Simulation summary

At the GGA-PBEsol level, elemental silicon (space group Ia3̄) (at a pressure of 3 GPa) shows a minimum optical phonon frequency ω_min at the Γ point (imaginary modes negative) of 136.5 cm⁻¹.